Compound, Case, Method, Remark, Result
CH3CCH2 on the (0001) surface of cobalt, -, rev-vdW-DF2, "some starts fell apart, so it may be short-lived", shortest C–Co bond length between adsorbate and surface 1.93 angstrom; shortest H–Co bond length between adsorbate and surface 1.77 angstrom; d_max(C-H) within the adsorbate 1.16 angstrom; longest C-C bond length in the adsorbate 1.51 angstrom
CH3N(CH2)CH3 adsorbate on the Al/Co-terminated CoAl(110) facet, -, rev-vdW-DF2, -, shortest C–Co bond length between adsorbate and surface 2.05 angstrom; shortest C–Al bond length between adsorbate and surface 2.41 angstrom; shortest H–Co bond length between adsorbate and surface 1.72 angstrom; shortest N–Al bond length between adsorbate and surface 2.08 angstrom; intramolecular C–H bond length of the adsorbed species 1.18 angstrom; d_max(C-N) within the adsorbate 1.51 angstrom
W(CO)6 adsorbed on the clean Si-Co-Si-terminated CoSi2(111) surface, "non-dissociative adsorption, θ = 0.91 nm⁻²", rev-vdW-DF2, "partly dissociated, with a bond stretched by over 18%; at best metastable, as a reacted form is lower in r2SCAN+rVV10", shortest bond from adsorbate C to surface Co 1.82 angstrom
CH3C(CH3)NC(CH3)N adsorbed on Co/Si-terminated CoSi(100), -, rev-vdW-DF2, -, shortest C–Co bond length between adsorbate and surface 2.16 angstrom; shortest N–Co bond length between adsorbate and surface 1.89 angstrom; shortest N–Si bond length between adsorbate and surface 1.76 angstrom; longest C-C bond length in the adsorbate 1.51 angstrom; d_max(C-N) within the adsorbate 1.36 angstrom